Calculated properties

1. Y3Co2 [P-3m1]: PET-OMat-S (machine-learned potential) formation energy -0.09 eV/atom
2. Pt5Se3S [P1]: PBEsol formation energy -0.34 eV/atom
3. Sc4RhInGa2 [R-3m]: r2SCAN+SOC (remark: doubtful: it includes the strain energy of another functional's geometry) formation energy -0.70 eV/atom
4. La2RuCo3 [P6_3/mmc]: r2SCAN formation energy 0.11 eV/atom
5. Co2PtPdSi2 [P4mm]: r2SCAN+rVV10 (remark: doubtful: it includes the strain energy of another functional's geometry) formation energy -0.49 eV/atom
6. GeBiTe3 [P21/m]: HSE06 (remark: doubtful: it includes the strain energy of another functional's geometry) formation energy -0.08 eV/atom
7. Ni8BC3 [P422]: HSE06 formation energy 0.36 eV/atom
8. TiCo2Se3 [P21/m]: r2SCAN (remark: doubtful: it includes the strain energy of another functional's geometry) formation energy -0.68 eV/atom
9. HfZr7N8 [P-6m2]: WC (remark: doubtful: it includes the strain energy of another functional's geometry) formation energy -1.89 eV/atom
10. Tl5Br4I [I4/mmm]: PBEsol formation energy -0.86 eV/atom
11. Sc5Sb4Se [Immm]: LDA (remark: doubtful: it includes the strain energy of another functional's geometry) formation energy -1.18 eV/atom
12. Sc8C2N2Se3S [C2/m]: PBEsol formation energy -1.60 eV/atom